Computed values

non-crystalline Hf2Si2O5N2, one triplet O2 molecule, at one cell's lowest site, centred 2.44 Å from the nearest atom of the undisturbed glass, closest contact O to O 2.64 Å / PBE0-D3(BJ) on r²SCAN+rVV10 geometries (remark: not checked against measurements; a learned potential made the glass; the search can miss sites where the gas takes an electron or reacts) / solution energy (from the free gas, negative if bound): 0.20 eV